DFT results

r²SCAN run on Pt₃In contact to InAs(100) finished: interface energy = 0.38 J/m²
HSE06+SOC run on In₀.₅₆₂₅Ga₀.₄₃₇₅Sb/In₀.₃₇₅Al₀.₆₂₅Sb heterostructure, strained to InAs₀.₂₅Sb₀.₇₅ (001) (remark: a layer has next to no gap) finished: electron barrier from the first layer into the second = 0.713 eV, hole barrier from the first layer into the second = 0.259 eV, calculated first layer's gap = 0.046 eV, calculated second layer's gap = 1.019 eV
r²SCAN run on LaIr₂ contact to CdSe(0001̄) finished: interface energy = -0.33 J/m²
r²SCAN run on crystalline AlV on top of a-ZrO₂, with 7 interfacial O atoms per nm² (remark: a learned potential made the glass) finished: work function of the parted electrode = 4.488 eV, unrelaxed work of separation = 2.694 J/m²
r²SCAN with HSE06 band edges run on Ni₅Ga₃ contact to Ga₂AsP(001) (remark: this method failed its lab check) finished: electron barrier = 1.07 eV, hole barrier = 0.74 eV
r²SCAN run on crystalline Zr₃Mg on top of a-HfSiO₄, with 7 interfacial O atoms per nm² (remark: a learned potential made the glass) finished: work function of the parted electrode = 3.447 eV, unrelaxed work of separation = 2.027 J/m²
r²SCAN+rVV10 run on Ir(111) [Fm3̄m] covered by Si₂CN₄(100) [Aea2] (remark: this method missed its lab check) finished: static permittivity of the film's bulk crystal along the normal = 5.17, electronic permittivity of the film's bulk crystal along the normal = 2.85
r²SCAN run on ScGa contact to α-Ga₂O₃(0001) finished: interface energy = -2.89 J/m²
r²SCAN+rVV10 with HSE06 band edges run on film of Au(111) on β-gallia-type Ga₂O₃(100) finished: electron barrier = 1.09 eV; vs expt.: Au on Ga2O3 (β): Schottky barrier for electrons 1.1 eV (n-type, e-beam evaporated contact, ideality factor 1.08, I-V)
r²SCAN with HSE06 band edges run on LaTe contact to AlN(0001̄) (remark: this method failed its lab check) finished: electron barrier = 2.80 eV, hole barrier = 2.81 eV
r²SCAN+rVV10 run on CaB₂O₄(101) [Pbcn] covered by TiO(201̄) [C2/m] finished: shortest distance across = 2.06 Å, interface dipole = 0.43 eV
r²SCAN run on Ba on top of a-Al₂O₃ (remark: a learned potential made the glass) finished: work function of the parted electrode = 2.331 eV
r²SCAN run on HfPt on amorphous Al2O3 (remark: a learned potential made the glass; this method failed a lab check: effective work function on HfO₂) finished: effective work function = 3.947 eV
r²SCAN+rVV10 with HSE06 band edges run on CdS(110) [F4̄3m]/AlAs(110) [F4̄3m] junction finished: valence offset (film less substrate) = -1.03 eV
r²SCAN with HSE06 band edges run on Y₃Si₅ contact to AlN(0001̄) (remark: this method failed its lab check) finished: electron barrier = 2.08 eV, hole barrier = 3.53 eV
r²SCAN with HSE06 band edges run on PdSn₃ contact to 6H-SiC(0001) (remark: this method failed its lab check) finished: electron barrier = 1.34 eV, hole barrier = 1.57 eV
r²SCAN+rVV10 run on ScAlN₂(010) [Pmc2₁] [wurtzite (10-10)] covered by YOF(0001) [R3̄m] finished: work of separation = 1.01 J/m², shortest distance across = 2.19 Å, interface dipole = -0.04 eV
r²SCAN+rVV10 with HSE06 band edges run on AlSb(110) [F4̄3m]/BeO(112̄0) [P6₃mc] junction finished: valence offset (film less substrate) = 4.24 eV, conduction offset (film less substrate) = -3.81 eV
a dielectric-dependent hybrid+SOC run on LaScO₃/SrZr₀.₂₅Sn₀.₇₅O₃ heterostructure, strained to LaScO₃ (001) finished: hole barrier from the first layer into the second = 0.584 eV, calculated first layer's gap = 6.168 eV, calculated second layer's gap = 5.356 eV
r²SCAN with HSE06 band edges run on Al₃Y on top of a-SiO₂ (remark: a learned potential made the glass; doubtful) finished: hole barrier = 5.547 eV
a dielectric-dependent hybrid+SOC run on β-In₀.₅Ga₁.₅O₃/β-Al₀.₂₅In₀.₅Ga₁.₂₅O₃ heterostructure, strained to β-Al₀.₂₅In₀.₅Ga₁.₂₅O₃ (010) (remark: this method failed a lab check: barrier for holes) finished: hole barrier from the first layer into the second = -0.065 eV
r²SCAN+rVV10 run on film of Al(111) on TiAl-terminated Ti₃AlN(001) finished: spacing = 2.17 Å
r²SCAN run on Bi in place of Si at the interface of Ti5Si3(0001) on Si(111), 0.65×10¹⁴ per cm² (remark: a nearly equal site gives another shift; an idealized interface; this method failed its lab check) finished: shift of the electron barrier (doped less clean) = -0.07 eV
r²SCAN+rVV10 run on P21/m Pt6Si5(001) on Fm-3m LiCl(100) (remark: this method failed a lab check: work of separation) finished: work of separation = 0.39 J/m²